First-principles data

According to PBE, cuprite copper(I) oxide ((111) biaxial strain, ε∥ = +3%, ε⊥ = 0) has a mean distance to the nearest neighbour of 1.897 Å, a shortest distance from Cu to its first shell of neighbours of 1.892 Å and a longest distance from Cu to its first shell of neighbours of 1.901 Å.